Calculated properties

At the r2SCAN level, Sn2IF3 [C222_1] shows a minimum tin–fluorine bond distance d_min of 2.14 angstrom and a minimum tin–iodine bond distance d_min of 3.40 angstrom.
According to r2SCAN, KInZrF6 [P-31c] has a minimum zirconium–fluorine bond distance d_min of 2.02 angstrom, a minimum potassium–fluorine bond distance d_min of 2.69 angstrom and a minimum indium–fluorine bond distance d_min of 2.75 angstrom.
At the r2SCAN level, ZrIrZn2 [Pmmn] shows a minimum iridium–zinc bond distance d_min of 2.63 angstrom and a minimum zirconium–iridium bond distance d_min of 2.73 angstrom.
At the r2SCAN level, LaIr4B4 [P42/n] shows a minimum B–B interatomic distance of 1.88 angstrom, a minimum iridium–boron bond distance d_min of 2.10 angstrom and a minimum lanthanum–boron bond distance d_min of 2.93 angstrom.
At the r2SCAN+rVV10 level, C15H16AgN3O3S [P-1] shows a minimum silver–nitrogen bond distance d_min of 2.23 angstrom.
At the r2SCAN+rVV10 level, K3TiBr7 [Cm] shows a minimum titanium–bromine bond distance d_min of 2.51 angstrom and a minimum potassium–bromine bond distance d_min of 3.02 angstrom.
According to r2SCAN, Ti4Cu3Ga [R-3m] has a minimum titanium–copper bond distance d_min of 2.59 angstrom and a minimum titanium–gallium bond distance d_min of 2.70 angstrom.
According to r2SCAN, Y3CrAl3Ge2 [P-62m] has a minimum chromium–aluminum bond distance d_min of 2.70 angstrom, a minimum aluminum–germanium bond distance d_min of 2.73 angstrom and a minimum yttrium–chromium bond distance d_min of 2.89 angstrom.